DFT results

We ran DFT (r2SCAN) on ordered GaAlTe<sub>0.5</sub>Se<sub>2.5</sub> (space group P1, #1) and found that its energy of mixing from GaAlTe3 and GaAlSe3 in the Cc structure is 14.28 meV/atom.